Calculated properties

The Pd_{Al} defect in AlN (charge +1, spin 1, about C3v symmetry, nucleus: Al with 4 N at 1.87 to 1.89 Å, 3.18 Å from the atom with the most spin, mean of 6 alike) was studied in HSE06, where its ²⁷Al quadrupolar coupling constant equals -2.60 MHz, its asymmetry parameter η equals 0.73, its Voronoi atomic spin population ρ equals 0.009 electrons and its d-orbital spin population in the atom's PAW sphere equals 0.004 electrons.
As on Si's site next to a vacancy of Si in 4H-SiC (P63mc) (on the hexagonal site of Si and the quasi-cubic site of Si, net spin 3 μB at charge 0 and 2 μB at charge -1, in a metastable form at charge -1) was studied in HSE06 (remark: the same atoms are lower as another defect; the spin is unsure; such values missed their lab check), where its Franck–Condon energy EFC in final charge state 0, from the ground-state geometry of initial charge state -1 equals 0.32 eV, its Huang-Rhys parameter for charge state 0, from the relaxed geometry of charge state -1 equals 5.0, its effective phonon frequency ħΩ for charge state 0 in the 0/-1 configuration coordinate diagram equals 53 meV, its Franck–Condon energy EFC in final charge state -1, from the ground-state geometry of initial charge state 0 equals 0.27 eV, its Huang-Rhys parameter for charge state -1, from the relaxed geometry of charge state 0 equals 4.3 and its effective phonon frequency ħΩ for charge state -1 in the 0/-1 configuration coordinate diagram equals 52 meV.